DFT results

PET-OMat-S (machine-learned potential) run on Mn4CrTi3 (space group No. 123) finished: mean atomic volume = 12.7 A^3/atom